First-principles data

Q: What does r2SCAN+rVV10 give for the reaction GaBr* + 2 F* → Ga vacancy + GaF2Br(g) at a top Ga atom (originally bonded to 5 F) on fivefold-coordinated site on GaF₃(011̄2) (2.01 nm² cell) (remark: not checked against measurements; a state may be metastable)?
A: The E_des of the etch product is 4.43 eV.